Computed values

SnCO4 [No. 3] by HSE06@PBE → calculated direct band gap 3.465 eV
ordered Na0.5Li0.5WO2 [No. 12] by GGA-PBEsol → smallest first-neighbour distance of tungsten 2.092 Å, maximum first-shell W–neighbour separation r_max 2.152 Å
ordered Cd0.25Zn0.75O, nanosheet by RPBE → calculated direct band gap 2.199 eV
kagome LuMn6Sn6 [No. 191], +2% biaxial strain in the (0001) plane by WC → calculated E_g 0.00 eV
Ni6GaSn [No. 187] by SevenNet-l3i5 (machine-learned potential) → Voigt–Reuss–Hill shear modulus 53.42 GPa, Hill Young's modulus E_H 145.3 GPa, stiffness matrix element C11 247.5 GPa, stiffness matrix element C12 143.9 GPa, stiffness matrix element C13 123.8 GPa, stiffness matrix element C33 276.5 GPa
ordered InGa0.5Al0.5S3 [No. 187] by GGA-PBEsol → Debye temperature Θ_D from the average sound velocity 327.2 K
ordered Ga0.75Al0.25As0.75Sb0.25 [No. 38] by r2SCAN+D4 → atomic volume 24.0 Å^3/atom
ordered W0.5Mo0.5S2 [No. 187], -1.5% biaxial strain in the (0001) plane by PBE+D3(BJ) (remark: without LO-TO splitting) → highest Γ-point phonon frequency 473 cm^-1